Formula & observed & Functional & Remark & Result \\
\hline
interface of PbTiO3 with KTaO3, strained to SrTiO3 (001) & - & a dielectric-dependent hybrid with spin–orbit coupling & this method failed a lab check: barrier for electrons & band offset CBM(KTaO3) − CBM(PbTiO3) 0.133 eV \\
interface of InP with In0.75Ga0.25As0.5625P0.4375, strained to InP (001) & - & HSE06 with spin–orbit coupling & - & band offset CBM(In0.75Ga0.25As0.5625P0.4375) − CBM(InP) -0.214 eV; band offset VBM(InP) − VBM(In0.75Ga0.25As0.5625P0.4375) -0.277 eV; theoretical band gap of InP 1.384 eV; theoretical band gap of In0.75Ga0.25As0.5625P0.4375 0.894 eV \\
CuAl2 (101) (I4/mcm) on WC (10-11) (P-6m2) & - & r2SCAN+rVV10 & - & work of interfacial separation 3.47 J m-2; d_min (film–substrate) 2.06 Å; contact potential 0.46 eV \\
Cu2GeTe3 (010) (Imm2) on InGa3N4 (010) (Cm) [wurtzite (11-20)] & - & r2SCAN+rVV10 & this method failed a lab check: work of separation & work of interfacial separation 0.83 J m-2 \\
a-Sc0.8Si0.2O1.6 on a Ge substrate & - & r2SCAN with hybrid band edges & a learned potential made the glass; this method failed its lab check & conduction band offset (barrier for electrons) 3.012 eV; valence band offset (barrier for holes) 2.857 eV \\
Cd0.0625Mg0.9375S/CdSe on InP(001) & - & HSE06 with spin–orbit coupling & - & band offset CBM(CdSe) − CBM(Cd0.0625Mg0.9375S) -1.454 eV; band offset VBM(Cd0.0625Mg0.9375S) − VBM(CdSe) -1.263 eV; theoretical band gap of Cd0.0625Mg0.9375S 4.022 eV; theoretical band gap of CdSe 1.304 eV \\
Ca4As2O (001) (I4/mmm)/NaCl (100) (Fm-3m) interface & - & r2SCAN+rVV10 with HSE06 band edges & - & band offset VBM(Ca4As2O) − VBM(NaCl) 4.18 eV; band offset CBM(Ca4As2O) − CBM(NaCl) -0.65 eV \\
PbSb2O6 (10-11) (P-31m) on InGaN2 (110) (Pmc2_1) [wurtzite (10-10)] & - & r2SCAN+rVV10 & - & work of interfacial separation 1.25 J m-2; d_min (film–substrate) 1.94 Å; interfacial dipole 0.49 eV \\
Ta deposited on Si (001) & Ta on Si: Schottky barrier for electrons 0.59 eV (n-type, approximate typical value, thin silicide layer forms at interface) & r2SCAN with HSE06 band edges & this method failed a lab check: a barrier's change between two contacts on one III–V crystal; this method failed a lab check: a barrier's change between two nitrides or other such compounds on Si or Ge & n-SBH 0.37 eV; p-SBH 0.75 eV \\
interface of BaGe0.25Hf0.75O3 with PbHfO3, strained to PbHfO3 (001) & - & a dielectric-dependent hybrid with spin–orbit coupling & - & band offset VBM(BaHf0.75Ge0.25O3) − VBM(PbHfO3) -1.088 eV; theoretical band gap of BaGe0.25Hf0.75O3 5.854 eV; theoretical band gap of PbHfO3 3.484 eV \\
a-Y2O3 on an AlGaAs2 substrate & - & DFT-r2SCAN & a learned potential made the glass; this method failed its lab check & dielectric layer mass density 4.997 g/cm3; electronic dielectric constant of the gate insulator 3.810 \\
Cu2CdGeSe4 (001) (I-42m) on AlInP2 (001) (P-4m2) [zincblende (100)] & - & r2SCAN+rVV10 & - & work of interfacial separation 1.47 J m-2; d_min (film–substrate) 2.23 Å; interfacial dipole -0.44 eV \\
Y3Be on amorphous HfO2 & - & r2SCAN with HSE06 band edges & a learned potential made the glass; doubtful & p-SBH 4.595 eV \\
MgAg (110) (Pm-3m)/BaB2O4 (11-20) (R3c) & - & r2SCAN+rVV10 with HSE06 band edges & this method failed a lab check: a barrier's change between two metals on one substrate & n-SBH 1.73 eV; p-SBH 4.99 eV \\
R-3m Al4C3(0001) on P63mc GaN(11-20) & - & r2SCAN+rVV10 with HSE06 band edges & - & band offset VBM(Al4C3) − VBM(GaN) 1.24 eV; band offset CBM(Al4C3) − CBM(GaN) 0.19 eV \\
ThSe (100) (Fm-3m) on ZrW2 (100) (Fd-3m) & - & r2SCAN+rVV10 & - & work of interfacial separation 2.63 J m-2; d_min (film–substrate) 2.48 Å; contact potential -1.50 eV \\